Task: estimate the r2SCAN result for MgTiSiO5 in Cc.
Answer: wavenumber of the most intense infrared band 863 cm^-1, maximum IR mode intensity 1261 km/mol, total IR intensity 10511 km/mol and highest longitudinal-optic (LO) polar mode frequency 1048 cm^-1

Q: What does r2SCAN+U and HSE06 give for Mg14NiMnO16 in Pmmm?
A: The wavenumber of the most intense infrared band is 388 cm^-1, the maximum IR mode intensity is 5942 km/mol, the total IR intensity is 19172 km/mol and the highest longitudinal-optic (LO) polar mode frequency is 709 cm^-1.

Q: What does r2SCAN give for NdOF in Pnma?
A: The wavenumber of the most intense infrared band is 432 cm^-1, the maximum IR mode intensity is 316 km/mol, the total IR intensity is 1684 km/mol and the highest longitudinal-optic (LO) polar mode frequency is 588 cm^-1.

Q: What does r2SCAN+U give for Ca2Ni3O8 in C2/m?
A: The wavenumber of the most intense infrared band is 558 cm^-1, the maximum IR mode intensity is 1820 km/mol, the total IR intensity is 7620 km/mol and the highest longitudinal-optic (LO) polar mode frequency is 725 cm^-1.

Q: What does r2SCAN+U and HSE06 give for AgCuF6Fe in C2/c, no. 15?
A: The wavenumber of the most intense infrared band is 403 cm^-1, the maximum IR mode intensity is 494 km/mol, the total IR intensity is 2197 km/mol and the highest longitudinal-optic (LO) polar mode frequency is 577 cm^-1.

Task: estimate the r2SCAN result for half-Heusler titanium nickel stannide.
Answer: wavenumber of the most intense infrared band 252 cm^-1, maximum IR mode intensity 1339 km/mol, total IR intensity 1368 km/mol and highest longitudinal-optic (LO) polar mode frequency 290 cm^-1

Q: What does r2SCAN give for CuO8SmW2 in P-1, no. 2?
A: The wavenumber of the most intense infrared band is 589 cm^-1, the maximum IR mode intensity is 1392 km/mol, the total IR intensity is 10188 km/mol and the highest longitudinal-optic (LO) polar mode frequency is 956 cm^-1.

Q: What does r2SCAN and HSE06 give for K3NaRu2O8 in C2/c?
A: The wavenumber of the most intense infrared band is 816 cm^-1, the maximum IR mode intensity is 890 km/mol, the total IR intensity is 4990 km/mol and the highest longitudinal-optic (LO) polar mode frequency is 881 cm^-1.

Task: estimate the r2SCAN result for rocksalt thulium mononitride.
Answer: wavenumber of the most intense infrared band 197 cm^-1, maximum IR mode intensity 4200 km/mol, total IR intensity 4200 km/mol and highest longitudinal-optic (LO) polar mode frequency 556 cm^-1

Task: estimate the r2SCAN result for SiBPN4 in R3.
Answer: wavenumber of the most intense infrared band 1236 cm^-1, maximum IR mode intensity 3274 km/mol, total IR intensity 10070 km/mol and highest longitudinal-optic (LO) polar mode frequency 1538 cm^-1

Q: What does r2SCAN give for FePtSb2Zr2 in I-42d, no. 122?
A: The wavenumber of the most intense infrared band is 247 cm^-1, the maximum IR mode intensity is 1640 km/mol, the total IR intensity is 3423 km/mol and the highest longitudinal-optic (LO) polar mode frequency is 289 cm^-1.

Q: What does r2SCAN give for NaMg2V3O10 in P-1?
A: The wavenumber of the most intense infrared band is 687 cm^-1, the maximum IR mode intensity is 2957 km/mol, the total IR intensity is 12663 km/mol and the highest longitudinal-optic (LO) polar mode frequency is 1033 cm^-1.